Simulation summary

Crystal  Symmetry  Theory  Static permittivity behind the polarons
NaBiTeO₆  P312, no. 149  r2SCAN  8.7
calcite-type indium orthoborate  -  r2SCAN  9.4
sodium gold fluoride (NaAuF₂)  R3̄m, no. 166  r2SCAN  5.2
AgZn2InSe4  I-4  r2SCAN  10.5